{"compound": "Ga2GeAs2", "space_group": "Imm2", "method": "r²SCAN+rVV10", "crystallographic density D_x [g cm⁻³]": 5.32, "decomposition energy (negative if stable) [meV/atom]": 35, "atomization energy per atom [eV per atom]": 3.57}
{"compound": "BaLiN", "space_group": "Pnma", "method": "r²SCAN+rVV10", "crystallographic density D_x [g cm⁻³]": 4.81, "decomposition energy (negative if stable) [meV/atom]": 22, "atomization energy per atom [eV per atom]": 3.44}
{"compound": "Al5Pt3Y2", "space_group": "Cmc21", "method": "r²SCAN", "crystallographic density D_x [g cm⁻³]": 8.27, "decomposition energy (negative if stable) [meV/atom]": 30, "atomization energy per atom [eV per atom]": 5.41, "density of states at the Fermi level [per eV per atom]": 0.42}
{"compound": "Zn7Al2Br4O14H14Cl2F4", "space_group": "P-1", "method": "r²SCAN+rVV10", "crystallographic density D_x [g cm⁻³]": 3.49, "decomposition energy (negative if stable) [meV/atom]": 29, "atomization energy per atom [eV per atom]": 3.77}
{"compound": "molybdenum monoboride (MoB)", "space_group": "Pnma", "observed": "MoB (tetragonal, I41/amd): density = 8.77 g/cm³ (X-ray density)", "method": "r²SCAN", "crystallographic density D_x [g cm⁻³]": 8.57, "decomposition energy (negative if stable) [meV/atom]": 41, "atomization energy per atom [eV per atom]": 6.38, "density of states at the Fermi level [per eV per atom]": 0.52}
{"compound": "Hf4C3", "space_group": "C2/m", "method": "r²SCAN", "crystallographic density D_x [g cm⁻³]": 12.49, "decomposition energy (negative if stable) [meV/atom]": 13, "atomization energy per atom [eV per atom]": 7.92, "density of states at the Fermi level [per eV per atom]": 0.29}
{"compound": "SnMgScLi2Sb", "space_group": "P3m1", "method": "HSE06", "crystallographic density D_x [g cm⁻³]": 4.48, "decomposition energy (negative if stable) [meV/atom]": 55}
{"compound": "FeLiNa3H6", "space_group": "R-3c", "method": "r²SCAN+rVV10", "crystallographic density D_x [g cm⁻³]": 2.11, "decomposition energy (negative if stable) [meV/atom]": -21, "atomization energy per atom [eV per atom]": 2.49}
{"compound": "Fe4AsTe3", "space_group": "P-43m", "method": "r²SCAN", "crystallographic density D_x [g cm⁻³]": 5.41, "atomization energy per atom [eV per atom]": 3.42}
{"compound": "InCdHgCuS4", "space_group": "I-4", "method": "r²SCAN+rVV10", "crystallographic density D_x [g cm⁻³]": 5.59, "decomposition energy (negative if stable) [meV/atom]": 16, "atomization energy per atom [eV per atom]": 3.20}
{"compound": "BiNaTeSe", "space_group": "R3m", "method": "r²SCAN+rVV10", "crystallographic density D_x [g cm⁻³]": 6.24, "decomposition energy (negative if stable) [meV/atom]": 6, "atomization energy per atom [eV per atom]": 2.96}
{"compound": "InGeP", "space_group": "Pmn21", "method": "r²SCAN+rVV10", "crystallographic density D_x [g cm⁻³]": 4.93, "decomposition energy (negative if stable) [meV/atom]": 29, "atomization energy per atom [eV per atom]": 3.62}
{"compound": "Li2AgSb", "space_group": "F-43m", "method": "r²SCAN", "crystallographic density D_x [g cm⁻³]": 5.59, "decomposition energy (negative if stable) [meV/atom]": -6, "atomization energy per atom [eV per atom]": 2.65}
{"compound": "Ru3Hf3SiAs2", "space_group": "P-62m", "method": "r²SCAN", "crystallographic density D_x [g cm⁻³]": 11.85, "decomposition energy (negative if stable) [meV/atom]": -37, "atomization energy per atom [eV per atom]": 6.33, "density of states at the Fermi level [per eV per atom]": 0.51}
{"compound": "Mo2Bi6TeO18", "space_group": "P1", "method": "r²SCAN", "crystallographic density D_x [g cm⁻³]": 8.38, "decomposition energy (negative if stable) [meV/atom]": 18, "atomization energy per atom [eV per atom]": 4.47}
{"compound": "MgZnO2", "space_group": "Cmmm", "method": "r²SCAN", "crystallographic density D_x [g cm⁻³]": 4.10, "decomposition energy (negative if stable) [meV/atom]": 83, "atomization energy per atom [eV per atom]": 4.44}